Calculated properties

crystal & space group & case & theory & remark & result \\
\hline
BeCd$_2$MgTe$_4$ & Cm, No. 8 & (010) slab, 11.0 Å film & BLYP & - & valence band maximum below the vacuum level 5.13 eV \\
As$_2$GeSc$_6$Te$_3$ & P$\bar{1}$, No. 2 & point defect $\mathrm{V_{Sc}}^{0}$ (next to 3 As and 3 Te), 36-atom cell, from the pure elements & HSE06 hybrid DFT & doubtful: it includes the strain energy of another functional's geometry & formation energy E$_f$ 2.02 eV \\
Se$_4$V$_5$ & I4/m, No. 87 & - & SevenNet-0 (machine-learned potential) & - & V/N 16.0 Å3/atom \\
MnFe3N4 & I-42m & neutral B interstitial, 32-atom cell, from the pure elements & PET-OMat-S (machine-learned potential) & - & formation energy E$_f$ 1.17 eV \\
AuIn$_2$Pd$_8$ & Immm, No. 71 & (001) slab, 12.0 Å film & r2SCAN meta-GGA & - & density of electronic states g(E) within roughly 0.2 eV on either side of the Fermi level 0.674 states/eV per atom \\
Mg2AgGaS4 & I-42m & - & DFT (PBEsol) & - & CBM effective mass 0.21 m_0 \\
CoFe$_2$Ni$_2$Pt$_3$ & Pmmm, No. 47 & point defect $\mathrm{Co_{Pt}}^{0}$ (next to 4 Fe, 4 Ni and 4 Pt), 32-atom cell, from the pure elements & MACE-MPA-0 (machine-learned potential) & - & formation energy E$_f$ 0.39 eV \\
AlNbPd$_{14}$ & P4/mmm, No. 123 & point defect $\mathrm{O_{i}}^{0}$, 32-atom cell & HSE06 hybrid DFT & - & density of electronic states g(E) within roughly 0.4 eV on either side of the Fermi level 0.592 states/eV per atom \\